At the DFT-HSE06 level, Bi₂CN₂O₂ (P3̄m1) ((101̄0) biaxial strain, ε_∥ = +2.4%, ε_⊥ = 0) shows a theoretical band gap of 2.8 eV.
At the WC level, Ta4Pd (I4/m) (at 2.5 GPa) shows a theoretical band gap of 0.0 eV.